CsCl-type LiAg by rSCAN (remark: doubtful) => average electron speed at the Fermi level 9.462 10⁵ m/s
B2 PdCu (Pm-3m), -1.2% biaxial strain in the (001) plane by GGA-PBEsol => average electron speed at the Fermi level 3.652 10⁵ m/s, Drude plasma energy ħω_p averaged over directions 6.027 eV, in-plane Drude plasma frequency 6.070 eV, c-axis unscreened plasma energy 5.941 eV, bulk resistivity × MFP, directional mean 8.337 10⁻¹⁶ Ω m², product of resistivity and electron mean free path in the ab plane 8.317 10⁻¹⁶ Ω m²
RhCuAl$_{2}$ (P3m1, trigonal) by GGA-PBE => average electron speed at the Fermi level 5.633 10⁵ m/s
Ni3Si (Pm-3m) by GGA-PBE => average electron speed at the Fermi level 1.660 10⁵ m/s
L12 Ni3Sn (Pm-3m) by GGA-PBEsol => average electron speed at the Fermi level 1.505 10⁵ m/s, G$_{VRH}$ 88.51 GPa, VRH Young's modulus 229.7 GPa, C11 274.7 GPa, C12 146.0 GPa, C44 109.6 GPa
L11 PtCu by r²SCAN => average electron speed at the Fermi level 8.025 10⁵ m/s, Drude plasma energy ħω_p averaged over directions 7.189 eV, in-plane Drude plasma frequency 8.050 eV, c-axis unscreened plasma energy 5.042 eV, bulk resistivity × MFP, directional mean 8.148 10⁻¹⁶ Ω m², product of resistivity and electron mean free path in the ab plane 6.596 10⁻¹⁶ Ω m²
D022 vanadium trialuminide, +3% biaxial strain in (001), no Poisson relaxation by PW91 => average electron speed at the Fermi level 2.038 10⁵ m/s, E(ε) − E(0) 25.44 meV/atom, ⟨σ$_{∥}$⟩ (tension positive) 8.215 GPa
L12 YIn$_{3}$, (001) in-plane biaxial strain of -4.5% by r²SCAN (remark: doubtful) => average electron speed at the Fermi level 6.712 10⁵ m/s
PtCuAl2 (P3m1) by GGA-PBEsol (remark: doubtful) => average electron speed at the Fermi level 6.890 10⁵ m/s, bulk resistivity × MFP, directional mean 10.43 10⁻¹⁶ Ω m², product of resistivity and electron mean free path in the ab plane 10.94 10⁻¹⁶ Ω m², ρ$_{0λ}$ along c 9.535 10⁻¹⁶ Ω m²
NbMo (Pm-3m, cubic) by PBEsol+SOC (remark: doubtful) => average electron speed at the Fermi level 8.612 10⁵ m/s
BaSi (Cmcm) by PBE+D3(BJ) (remark: doubtful) => average electron speed at the Fermi level 2.797 10⁵ m/s
hcp La (P63/mmc), -2.25% biaxial strain in the (10-10) plane by WC (remark: doubtful) => average electron speed at the Fermi level 3.061 10⁵ m/s